First-principles data

WC run on Bi2Al4O9 [Pbam], Ru substituting for Bi, 1 in 4 (remark: doubtful) finished: theoretical widest DOS gap near the Fermi level EF = 0.608 eV
HSE06 hybrid DFT run on Ce2Pt2In [P4/mbm, #127] (remark: doubtful: it includes the strain energy of another functional's geometry) finished: formation energy from the elements = -1.15 eV per atom
r²SCAN+rVV10 run on MnNiN2 [I-42d, #122], (110) face, 9.0 Å thin film finished: γ_surf = 1.76 J/m2
MS-B86bl run on HgZnTe2 [I-42d, #122], (110) face, 13.4 Å thin film (remark: doubtful: it includes the strain energy of another functional's geometry) finished: γ_surf = 0.13 J/m2